{"compound": "Sc₄Zr", "space_group": "C2/m", "system": "Ti_Sc defect, 1 in 24", "method": "DFT (PBEsol)", "electronic DOS in a window of about ±0.4 eV centered on the Fermi energy [states/eV per atom]": 1.488}